Calculated properties

Task: estimate the PET-MAD-S 1.6 (machine-learned potential) result for monoclinic SnPb₄Se₅S (C2/m, monoclinic).
Answer: K0 34 GPa